Computed values

When trigonal ZrW5N6 (space group P-3m1) is calculated with r2SCAN meta-GGA, the D(E) averaged from about 0.4 eV below to about 0.4 eV above E_F is 0.527 states/eV per atom.